First-principles data

NdRh6PbB2 (Fm-3m, No. 225) by r²SCAN (remark: 4f moments left out) => magnetic moment 0.00 μB/atom
CaAgSi2 (Cmcm, No. 63) by r²SCAN => magnetic moment 0.00 μB/atom
1144-type RbSrFe4As4 by r²SCAN => magnetic moment 0.00 μB/atom
WRhB (Pnma, No. 62) by PBE => magnetic moment 0.00 μB/atom
manganese(III) arsenate (MnAsO4) (C2/c, No. 15) by r2SCAN+U => magnetic moment 0.67 μB/atom
Han purple (BaCuSi2O6) (P4/mmm, No. 123) by r²SCAN => magnetic moment 0.00 μB/atom
NaCu3S2 (Cmme, No. 67) by HSE06 => magnetic moment 0.00 μB/atom
Li2Mg4Ni9P3 (P-3m1) by r²SCAN => magnetic moment 0.00 μB/atom
NaEuAu3P2 (R-3m, No. 166) by r²SCAN => magnetic moment 1.00 μB/atom
Ta4Co (P213) by PBE => magnetic moment 0.00 μB/atom
ZrCo3Be2 (P6/mmm, No. 191) by PBE => magnetic moment 0.20 μB/atom
Gd5CuSb3 (P63/mcm, No. 193) by PBE => magnetic moment 4.19 μB/atom